DFT results

trigonal Ti<sub>2</sub>HfTe<sub>6</sub> in P-31m, biaxially strained by -2% in the (0001) plane by r2SCAN+rVV10 -> cell volume per atom 28 A^3/atom